[r2SCAN] PrNiGe2 (Cmcm): resistivity rise at 300 K = 0.36 % per K, resistivity at 77 K = 4.0 μΩ cm, resistivity of 8nm wire along best of three axes at 300 K = 34 μΩ cm, current weighted mean free path at 300 K = 6.8 nm, Drude lifetime at 300 K = 10 fs, electronic thermal conductivity by Wiedemann Franz at 300 K = 31 W/(m K)
[PBEsol] Ni8Ge2B3 (Pmmn, #59): resistivity rise at 300 K = 0.39 % per K, resistivity at 77 K = 2.9 μΩ cm, resistivity of 8nm wire along best of three axes at 300 K = 42 μΩ cm, current weighted mean free path at 300 K = 12 nm, Drude lifetime at 300 K = 28 fs, electronic thermal conductivity by Wiedemann Franz at 300 K = 33 W/(m K)
[r2SCAN] TaW7 (P4/mmm, #123): resistivity rise at 300 K = 0.37 % per K, resistivity at 77 K = 0.71 μΩ cm, resistivity of 8nm wire along best of three axes at 300 K = 20 μΩ cm, current weighted mean free path at 300 K = 25 nm, Drude lifetime at 300 K = 23 fs, electronic thermal conductivity by Wiedemann Franz at 300 K = 140 W/(m K)
[r2SCAN] Cu5Si (P-62m, #189): resistivity rise at 300 K = 0.37 % per K, resistivity at 77 K = 0.97 μΩ cm, resistivity of 8nm wire along best of three axes at 300 K = 11 μΩ cm, current weighted mean free path at 300 K = 13 nm, Drude lifetime at 300 K = 14 fs, electronic thermal conductivity by Wiedemann Franz at 300 K = 110 W/(m K)
[PBEsol + SOC] Ba5Al5Sn (P-6m2, #187): resistivity rise at 300 K = 0.35 % per K, resistivity at 77 K = 16 μΩ cm, resistivity of 8nm wire along best of three axes at 300 K = 100 μΩ cm, current weighted mean free path at 300 K = 6.0 nm, Drude lifetime at 300 K = 11 fs, electronic thermal conductivity by Wiedemann Franz at 300 K = 8.5 W/(m K)
[r2SCAN] Y3PdAl3Si2 (P-62m, #189): resistivity rise at 300 K = 0.38 % per K, resistivity at 77 K = 6.0 μΩ cm, resistivity of 8nm wire along best of three axes at 300 K = 63 μΩ cm, current weighted mean free path at 300 K = 6.1 nm, Drude lifetime at 300 K = 10 fs, electronic thermal conductivity by Wiedemann Franz at 300 K = 15 W/(m K)
[PBEsol + SOC] LaSn (Cmcm): resistivity rise at 300 K = 0.35 % per K, resistivity at 77 K = 10 μΩ cm, resistivity of 8nm wire along best of three axes at 300 K = 39 μΩ cm, current weighted mean free path at 300 K = 5.0 nm, Drude lifetime at 300 K = 12 fs, electronic thermal conductivity by Wiedemann Franz at 300 K = 14 W/(m K)
[r2SCAN] Sc4Se3S (Cmmm, #65): resistivity rise at 300 K = 0.36 % per K, resistivity at 77 K = 10 μΩ cm, resistivity of 8nm wire along best of three axes at 300 K = 61 μΩ cm, current weighted mean free path at 300 K = 3.1 nm, Drude lifetime at 300 K = 6.3 fs, electronic thermal conductivity by Wiedemann Franz at 300 K = 12 W/(m K)
[PBEsol + SOC] BaLa2Te3 (P-3m1): resistivity rise at 300 K = 0.34 % per K, resistivity at 77 K = 8.4 μΩ cm, resistivity of 8nm wire along best of three axes at 300 K = 59 μΩ cm, current weighted mean free path at 300 K = 7.4 nm, Drude lifetime at 300 K = 14 fs, electronic thermal conductivity by Wiedemann Franz at 300 K = 18 W/(m K)
[PBEsol + SOC] Ti3Ir2Ga3 (P-62m): resistivity rise at 300 K = 0.37 % per K, resistivity at 77 K = 12 μΩ cm, resistivity of 8nm wire along best of three axes at 300 K = 72 μΩ cm, current weighted mean free path at 300 K = 4.3 nm, Drude lifetime at 300 K = 12 fs, electronic thermal conductivity by Wiedemann Franz at 300 K = 8.5 W/(m K)
[r2SCAN] A15 Zr3Hg: resistivity rise at 300 K = 0.36 % per K, resistivity at 77 K = 4.7 μΩ cm, resistivity of 8nm wire along best of three axes at 300 K = 49 μΩ cm, current weighted mean free path at 300 K = 7.1 nm, Drude lifetime at 300 K = 14 fs, electronic thermal conductivity by Wiedemann Franz at 300 K = 26 W/(m K)
[r2SCAN] Ho2NiSn6 (Cmmm, #65): resistivity rise at 300 K = 0.35 % per K, resistivity at 77 K = 3.4 μΩ cm, resistivity of 8nm wire along best of three axes at 300 K = 26 μΩ cm, current weighted mean free path at 300 K = 11 nm, Drude lifetime at 300 K = 13 fs, electronic thermal conductivity by Wiedemann Franz at 300 K = 41 W/(m K)
[PBEsol + SOC] Sr3Ta4O12 (Im-3, #204): resistivity rise at 300 K = 0.48 % per K, resistivity at 77 K = 1.2 μΩ cm, resistivity of 8nm wire along best of three axes at 300 K = 32 μΩ cm, current weighted mean free path at 300 K = 15 nm, Drude lifetime at 300 K = 23 fs, electronic thermal conductivity by Wiedemann Franz at 300 K = 48 W/(m K)
[r2SCAN] Ti2Ge3Si (C222_1, #20): resistivity rise at 300 K = 0.39 % per K, resistivity at 77 K = 1.5 μΩ cm, resistivity of 8nm wire along best of three axes at 300 K = 27 μΩ cm, current weighted mean free path at 300 K = 11 nm, Drude lifetime at 300 K = 14 fs, electronic thermal conductivity by Wiedemann Franz at 300 K = 53 W/(m K)
[PBEsol + SOC] Li2AgPb (F-43m, #216): resistivity rise at 300 K = 0.36 % per K, resistivity at 77 K = 3.2 μΩ cm, resistivity of 8nm wire along best of three axes at 300 K = 31 μΩ cm, current weighted mean free path at 300 K = 8.8 nm, Drude lifetime at 300 K = 9.3 fs, electronic thermal conductivity by Wiedemann Franz at 300 K = 45 W/(m K)
[PBEsol + SOC] Pt2Te3 (R-3m, #166): resistivity rise at 300 K = 0.35 % per K, resistivity at 77 K = 4.3 μΩ cm, resistivity of 8nm wire along best of three axes at 300 K = 39 μΩ cm, current weighted mean free path at 300 K = 12 nm, Drude lifetime at 300 K = 18 fs, electronic thermal conductivity by Wiedemann Franz at 300 K = 33 W/(m K)
[r2SCAN] ZrCuGeAs (P4/nmm, #129): resistivity rise at 300 K = 0.38 % per K, resistivity at 77 K = 2.1 μΩ cm, resistivity of 8nm wire along best of three axes at 300 K = 55 μΩ cm, current weighted mean free path at 300 K = 22 nm, Drude lifetime at 300 K = 29 fs, electronic thermal conductivity by Wiedemann Franz at 300 K = 42 W/(m K)
[r2SCAN] SmRh3C (Pm-3m, #221): resistivity rise at 300 K = 0.38 % per K, resistivity at 77 K = 3.5 μΩ cm, resistivity of 8nm wire along best of three axes at 300 K = 130 μΩ cm, current weighted mean free path at 300 K = 38 nm, Drude lifetime at 300 K = 36 fs, electronic thermal conductivity by Wiedemann Franz at 300 K = 33 W/(m K)
[r2SCAN] BiPtSe (P2_13, #198): resistivity rise at 300 K = 0.35 % per K, resistivity at 77 K = 9.0 μΩ cm, resistivity of 8nm wire along best of three axes at 300 K = 80 μΩ cm, current weighted mean free path at 300 K = 5.6 nm, Drude lifetime at 300 K = 8.9 fs, electronic thermal conductivity by Wiedemann Franz at 300 K = 16 W/(m K)
[r2SCAN] YScZn2Sn2 (P6_3/mmc, #194): resistivity rise at 300 K = 0.36 % per K, resistivity at 77 K = 4.4 μΩ cm, resistivity of 8nm wire along best of three axes at 300 K = 61 μΩ cm, current weighted mean free path at 300 K = 19 nm, Drude lifetime at 300 K = 34 fs, electronic thermal conductivity by Wiedemann Franz at 300 K = 27 W/(m K)
[r2SCAN] Hf2Si (I4/mcm): resistivity rise at 300 K = 0.37 % per K, resistivity at 77 K = 3.6 μΩ cm, resistivity of 8nm wire along best of three axes at 300 K = 22 μΩ cm, current weighted mean free path at 300 K = 10 nm, Drude lifetime at 300 K = 17 fs, electronic thermal conductivity by Wiedemann Franz at 300 K = 32 W/(m K)
[PBEsol + SOC] CaAu5 (F-43m): resistivity rise at 300 K = 0.34 % per K, resistivity at 77 K = 7.1 μΩ cm, resistivity of 8nm wire along best of three axes at 300 K = 52 μΩ cm, current weighted mean free path at 300 K = 6.9 nm, Drude lifetime at 300 K = 8.9 fs, electronic thermal conductivity by Wiedemann Franz at 300 K = 24 W/(m K)
[r2SCAN] Sc2Mg2Ag (I4/mmm, #139): resistivity rise at 300 K = 0.35 % per K, resistivity at 77 K = 6.2 μΩ cm, resistivity of 8nm wire along best of three axes at 300 K = 36 μΩ cm, current weighted mean free path at 300 K = 5.2 nm, Drude lifetime at 300 K = 9.5 fs, electronic thermal conductivity by Wiedemann Franz at 300 K = 24 W/(m K)
[r2SCAN] LuB2C2 (P4/mbm, #127): resistivity rise at 300 K = 0.46 % per K, resistivity at 77 K = 1.6 μΩ cm, resistivity of 8nm wire along best of three axes at 300 K = 40 μΩ cm, current weighted mean free path at 300 K = 8.9 nm, Drude lifetime at 300 K = 9.1 fs, electronic thermal conductivity by Wiedemann Franz at 300 K = 38 W/(m K)